DFT results

transition-state theory on rev-vdW-DF2//r²SCAN+rVV10 (no better than guessing on published processes) run on pair of bare Cu(111) and, as its reference, amorphous SiO2 with 4.1 OH/nm², initial uptake of bis(cyclopentadienyl)cobalt after the inhibitor aniline (100 Pa; a full layer wherever it stays), precursor at 10 Pa (remark: this method missed its lab check on sticking probabilities; first steps on ideal surfaces, not a film's selectivity; one patch of a glass that a learned potential made; the slab has a lower form; this approach missed its lab check on selectivity; uptake on Cu(111) is rough) finished: log10 of the uptake rate on Cu(111) over that on SiO2 (150 °C) = 6.7, log10 of the uptake rate on Cu(111) over that on SiO2 (250 °C) = 4.2, log10 of the uptake rate on Cu(111) over that on SiO2 (350 °C) = 2.6